First-principles data

Task: estimate the DFT-PBEsol result for InAgAu (I4mm).
Answer: volume 18.6 Å^3/atom

Task: estimate the DFT-r2SCAN result for HfSr₆O₈ (Fm-3m).
Answer: volume 17.4 Å^3/atom

Task: estimate the DFT-PBEsol result for Zr4Pt4SnGeSi2 (Pm).
Answer: volume 19.4 Å^3/atom

Task: estimate the DFT-r2SCAN result for Be₂LiNaP₂ (P-3m1).
Answer: volume 15.5 Å^3/atom